With MACE-MPA-0 (machine-learned potential), we obtain for SrIn2As2 (P63/mmc) (-2.4% uniaxial strain along [11-20]) an atomic volume of 29.0 Å³/atom.
Calculations on TaMnNiAl (F-43m) with PBEsol yield an atomic volume of 13.0 Å³/atom.
With PET-OMAD-S (machine-learned potential), we obtain for orthorhombic ordered Zr₀.₂₅Ti₀.₇₅Si₂ (C222, orthorhombic) an atomic volume of 14.4 Å³/atom.
With PBE, we obtain for trigonal CrMoN₂ (P3̄m1, trigonal) (biaxially strained by +1.5% in the (0001) plane) (remark: doubtful) an atomic volume of 9.3 Å³/atom.